potassium tantalum oxide in Pm3̄m, #221, cubic perovskite structure, stretched along [111] with the remaining stresses relaxed to zero | DFT-r2SCAN (remark: run without spin, though a magnetic state lies lower at the highest stress; past the first instability in r2SCAN) | E_strain at tensile strain ε = 30%: 766.3 meV atom⁻¹ | E_strain at tensile strain ε = 32.5%: 880.9 meV atom⁻¹ | E_strain at tensile strain ε = 35%: 1000.2 meV atom⁻¹ | E_strain at tensile strain ε = 37.5%: 1123.7 meV atom⁻¹ | E_strain at tensile strain ε = 40%: 1250.7 meV atom⁻¹ | E_strain at tensile strain ε = 42.5%: 1380.4 meV atom⁻¹
vanadium aluminum carbide in P6₃/mmc, #194, MAX phase, uniaxial tension along [101̄0], all other stress components relaxed | DFT-r2SCAN | E_strain at tensile strain ε = 15%: 186.0 meV atom⁻¹ | E_strain at tensile strain ε = 17.5%: 235.6 meV atom⁻¹ | E_strain at tensile strain ε = 20%: 286.8 meV atom⁻¹ | E_strain at tensile strain ε = 22.5%: 339.1 meV atom⁻¹ | E_strain at tensile strain ε = 25%: 391.8 meV atom⁻¹ | E_strain at tensile strain ε = 27.5%: 444.5 meV atom⁻¹
CoFe in Pm-3m, in shear on (110) along [001], other stresses relaxed | DFT-PBEsol (remark: past the first instability in PBEsol) | stored elastic energy under 21% shear deformation: 183.5 meV atom⁻¹ | stored elastic energy under 24.5% shear deformation: 235.1 meV atom⁻¹ | stored elastic energy under 28% shear deformation: 287.6 meV atom⁻¹ | stored elastic energy under 31.5% shear deformation: 338.9 meV atom⁻¹
gold in Fm3̄m, #225, [100] tensile deformation with full transverse and shear relaxation | DFT-r2SCAN (remark: past the first instability in r2SCAN) | E_strain at tensile strain ε = 7.5%: 12.1 meV atom⁻¹
trinickel aluminide in Pm3̄m, #221, ordered fcc (L1_2), tensile axis ∥ [111], σij = 0 except for the axial component | DFT-PBEsol | E_strain at tensile strain ε = 1%: 1.3 meV atom⁻¹ | E_strain at tensile strain ε = 2.5%: 7.4 meV atom⁻¹ | E_strain at tensile strain ε = 5%: 27.5 meV atom⁻¹ | E_strain at tensile strain ε = 7.5%: 58.3 meV atom⁻¹ | E_strain at tensile strain ε = 10%: 97.7 meV atom⁻¹
silicon dioxide in P4₁2₁2, #92, tetragonal α-cristobalite, [110] tension, other five stress components relaxed | DFT-r2SCAN (remark: the structure may change to another form before the highest stress; past the peak, where the crystal may have given way; past the first instability in r2SCAN) | E_strain at tensile strain ε = 55%: 1347.5 meV atom⁻¹
W in Im-3m, ordered alloy with Os on 1 of 16 W sites, neutral W15Os cell of symmetry Pm-3m, in tension along [100], other stresses relaxed | DFT-r2SCAN | E_strain at tensile strain ε = 15%: 282.1 meV atom⁻¹
calcia in Fm3̄m, #225, under (111)[112̄] shear, all other stress components relaxed | DFT-r2SCAN | stored elastic energy under 1.4% shear deformation: 0.7 meV atom⁻¹ | stored elastic energy under 3.5% shear deformation: 4.4 meV atom⁻¹ | stored elastic energy under 7% shear deformation: 17.9 meV atom⁻¹ | stored elastic energy under 10.5% shear deformation: 40.3 meV atom⁻¹ | stored elastic energy under 14% shear deformation: 71.1 meV atom⁻¹ | stored elastic energy under 17.5% shear deformation: 109.7 meV atom⁻¹
iron monoaluminide in Pm3̄m, #221, [111] tensile deformation with full transverse and shear relaxation | DFT-r2SCAN (remark: a lower, probably false magnetic state was set aside; run without spin, though a magnetic state lies lower at the highest stress) | E_strain at tensile strain ε = 1%: 1.3 meV atom⁻¹ | E_strain at tensile strain ε = 2.5%: 7.9 meV atom⁻¹ | E_strain at tensile strain ε = 5%: 29.4 meV atom⁻¹ | E_strain at tensile strain ε = 7.5%: 61.3 meV atom⁻¹ | E_strain at tensile strain ε = 10%: 100.9 meV atom⁻¹ | E_strain at tensile strain ε = 12.5%: 146.0 meV atom⁻¹
ZrO2 in P21/c, baddeleyite structure, axes a < b < c, β = 99°, in tension along [100], other stresses relaxed | DFT-r2SCAN | E_strain at tensile strain ε = 11.2%: 102.3 meV atom⁻¹ | E_strain at tensile strain ε = 11.9%: 113.2 meV atom⁻¹ | E_strain at tensile strain ε = 12.2%: 118.7 meV atom⁻¹
indium(III) arsenide in F4̄3m, #216, under (001)[100] shear, all other stress components relaxed | DFT-r2SCAN (remark: past the peak, where the crystal may have given way) | stored elastic energy under 31.5% shear deformation: 382.5 meV atom⁻¹
gallium antimonide in F4̄3m, #216, under uniaxial strain perpendicular to (100), in-plane lattice parameters fixed | DFT-r2SCAN | E_strain at tensile strain ε = 36%: 630.1 meV atom⁻¹ | E_strain at tensile strain ε = 39%: 703.9 meV atom⁻¹ | E_strain at tensile strain ε = 42%: 775.8 meV atom⁻¹